First-principles data

CaLa5 in P4/mmm, no. 123 / DFT (r2SCAN) / logarithmic volume derivative of the magnetic moment 1.81 / B 21.1 GPa
Y3CoNi in C2/m, no. 12 / DFT (r2SCAN) / logarithmic volume derivative of the magnetic moment 1.87 / B 55.5 GPa
Co3InSn2 in P6/mmm, no. 191 / DFT (r2SCAN) / logarithmic volume derivative of the magnetic moment 2.45 / B 109 GPa
FeCoB2 in Pmc21, no. 26 / DFT (r2SCAN) / logarithmic volume derivative of the magnetic moment 2.51 / B 275 GPa
Mn3Ir in P63/mmc, no. 194 / DFT (r2SCAN) / logarithmic volume derivative of the magnetic moment 0.65 / B 134 GPa
Ba2NiNbO6 in Fm-3m / r2SCAN+U / logarithmic volume derivative of the magnetic moment 2.12 / B 139 GPa
VZn2Al in P4/mmm, no. 123 / DFT (r2SCAN) / logarithmic volume derivative of the magnetic moment 8.79 / B 103 GPa
ScRu2 in Fd-3m, no. 227 / DFT (r2SCAN) / logarithmic volume derivative of the magnetic moment 6.51 / B 200 GPa
Sc3As in Cmcm, no. 63 / DFT (r2SCAN) / logarithmic volume derivative of the magnetic moment 1.22 / B 75.7 GPa
Ta6MnIn in Pm-3, no. 200 / DFT (r2SCAN) / logarithmic volume derivative of the magnetic moment 1.61 / B 178 GPa
ErHg2 in P6/mmm, no. 191 / DFT (r2SCAN) (remark: 4f moments left out) / logarithmic volume derivative of the magnetic moment -0.83 / B 74.4 GPa
CrRh3Zn2 in Cmmm / DFT (r2SCAN) / logarithmic volume derivative of the magnetic moment 1.16 / B 200 GPa
Cr2MnGeN in I4/mcm, no. 140 / DFT (r2SCAN) / logarithmic volume derivative of the magnetic moment 1.81 / B 123 GPa
BaPtSbO6 in P312, no. 149 / DFT (r2SCAN) / logarithmic volume derivative of the magnetic moment 0.04 / B 89.9 GPa
BaSr2PtO6 in P21/c, no. 14 / DFT (r2SCAN) / logarithmic volume derivative of the magnetic moment 0.02 / B 92.1 GPa
Eu2Pt2In in C2/c, no. 15 / DFT (r2SCAN) / logarithmic volume derivative of the magnetic moment 0.04 / B 76.0 GPa